Calculated properties

## La2PtAu in R-3m, #166
r2SCAN meta-GGA results
resistivity–mean free path product in the basal plane: 17.36 10⁻¹⁶ Ω m²
(ρλ)_c: 16.31 10⁻¹⁶ Ω m²

## NbPtZn in P-6m2
r2SCAN meta-GGA results
resistivity–mean free path product in the basal plane: 17.91 10⁻¹⁶ Ω m²
(ρλ)_c: 6.838 10⁻¹⁶ Ω m²

## vanadium aluminium carbide in R3m, #160
BEEF-vdW results
resistivity–mean free path product in the basal plane: 8.831 10⁻¹⁶ Ω m²
(ρλ)_c: 32.50 10⁻¹⁶ Ω m²
total energy with respect to the P63/mmc structure: 14.07 meV atom⁻¹

## ScAg2Zn3 in P6/mmm, #191
DFT (PBEsol) results
resistivity–mean free path product in the basal plane: 16.84 10⁻¹⁶ Ω m²
(ρλ)_c: 10.39 10⁻¹⁶ Ω m²
Poisson's ratio (Voigt–Reuss–Hill average): 0.301
longitudinal sound velocity vl (polycrystalline): 4.694 km s⁻¹
polycrystalline shear wave velocity: 2.504 km s⁻¹
ΘD (elastic): 326.4 K